Simulation summary

| Formula | System | Functional | Remark | 150 °C rate constant for desorption as the intact molecule, as log10(k/s⁻¹) |
|---|---|---|---|---|
| OH-terminated amorphous HfO2 (6.7 OH nm⁻²) | trimethylindium adsorbed on a full inhibitor layer of (dimethylamino)trimethylsilane (bound by SiMe3(NMe2) + H* → SiC3H9* + C2H7N; 2.5 per nm²), simulation cell cross-section 1.19 nm² | transition-state theory on r2SCAN+rVV10 | not checked against measurements; one patch of a glass that a learned potential made; with estimated vibrations | 12.2 |